{"formula": "PaI₂Br", "sg": "Imm2", "xc": "r2SCAN+rVV10", "magnetic moment [μB per atom]": 0.00}
{"formula": "Ce₄RuPt₃", "sg": "Pmm2", "xc": "r2SCAN", "magnetic moment [μB per atom]": 0.37}
{"formula": "Zr₆Cu₅Al", "sg": "Immm", "xc": "r2SCAN", "magnetic moment [μB per atom]": 0.29}
{"formula": "LiFe₆Ge₅", "sg": "R3̄m", "xc": "r2SCAN", "magnetic moment [μB per atom]": 0.02}
{"formula": "La₂CeN₃", "sg": "C2/c", "xc": "r2SCAN", "magnetic moment [μB per atom]": 0.00}
{"formula": "Ba3Sr4Ca2", "sg": "C2/m", "xc": "r2SCAN", "magnetic moment [μB per atom]": 0.00}
{"formula": "Tutton salt (NH₄)₂Be₂NiF₈·6H₂O", "xc": "r2SCAN+U+rVV10", "magnetic moment [μB per atom]": 0.05}
{"formula": "K₄Y₃US₈", "sg": "R3̄m", "xc": "r2SCAN+rVV10", "magnetic moment [μB per atom]": 0.00}